Calculated properties

When Ir₇Ge₂Si₂ (space group P3m1) is calculated with r²SCAN, the ΔHf is -0.15 eV per atom.
We ran vdW-DF3-opt1 on Zr₄CuZnGa₂ (space group R3̄m) (remark: doubtful: it includes the strain energy of another functional's geometry) and found that its ΔHf is -0.38 eV per atom.
We ran r2SCAN+D3(BJ) on C₁₆H₂₂Br₆F₂Sb₂Sn (space group P1̄) and found that its ΔHf is -0.27 eV per atom.
When Cs2ThCl6 (space group Fm-3m) is calculated with HSE, the ΔHf is -2.31 eV per atom. Experimentally, Cs2ThCl6 (P-3m1) has a formation enthalpy of -508.7 kcal/mol (298 K, solution calorimetry).
When C8H18N2O4 (space group C2/m) is calculated with LDA (remark: doubtful: it includes the strain energy of another functional's geometry), the ΔHf is -0.57 eV per atom.
We ran LDA on GeSb₂S₄ (space group R3m) (remark: doubtful: it includes the strain energy of another functional's geometry) and found that its ΔHf is -0.37 eV per atom.
We ran RPA@r2SCAN on PtPdTe₃Se (space group P3m1) (remark: doubtful: it includes the strain energy of another functional's geometry) and found that its ΔHf is -0.35 eV per atom.
When FeGe₄S₂Te₃ (space group Cm) is calculated with r²SCAN (remark: doubtful: it includes the strain energy of another functional's geometry), the ΔHf is 0.00 eV per atom.
We ran MACE-MPA-0 (machine-learned potential) on TiRu₂Ni (space group P4/mmm) and found that its ΔHf is -0.29 eV per atom.
We ran RPA@r2SCAN on LiScInAl (space group Pmmm) and found that its ΔHf is -0.35 eV per atom.
When Sr₄TiCoO₈ (space group Cmmm) is calculated with r²SCAN, the ΔHf is -2.87 eV per atom.
When SnGe3 (space group P3m1) is calculated with r²SCAN, the ΔHf is 0.10 eV per atom.
We ran r²SCAN on Mg₃LaHf₂ (space group P4/mmm) and found that its ΔHf is 0.13 eV per atom.
We ran LDA on GaAs3Sb4Se4Te8 (space group Pm) (remark: doubtful: it includes the strain energy of another functional's geometry) and found that its ΔHf is -0.11 eV per atom.
When Na₅CoSeO₂ (space group P4/mmm) is calculated with MS-PBEl, the ΔHf is -1.12 eV per atom.
When Ni₃Si₄ (space group C2/m) is calculated with vdW-DF2 (remark: doubtful: it includes the strain energy of another functional's geometry), the ΔHf is -0.03 eV per atom.
We ran r²SCAN on VW₃NiSi₇ (space group Pmm2) (remark: doubtful: it includes the strain energy of another functional's geometry) and found that its ΔHf is 0.09 eV per atom.
We ran rVV10 on C₂Cl₄N₃Sb (space group Cmcm) and found that its ΔHf is -0.06 eV per atom.
We ran GGA-PBEsol on VRuCoGa (space group P4mm) and found that its ΔHf is -0.33 eV per atom.
When Ni₃O (space group P6₃22) is calculated with r²SCAN (remark: doubtful), the ΔHf is -0.12 eV per atom.
When Cu3AuIn5Sn3 (space group Cm) is calculated with r²SCAN, the ΔHf is -0.08 eV per atom.
We ran SevenNet-0 (machine-learned potential) on CrCo₃ (space group I4/mmm) and found that its ΔHf is -0.01 eV per atom.
When Cu₂SnO₂Te (space group Imm2) is calculated with GGA-PBEsol (remark: doubtful: it relaxed to a cell whose proportions differ from the given one's by over 8%), the ΔHf is -0.37 eV per atom.
We ran r2SCAN+SOC on Na2Hg2CaBi2 (space group R-3m) and found that its ΔHf is -0.42 eV per atom.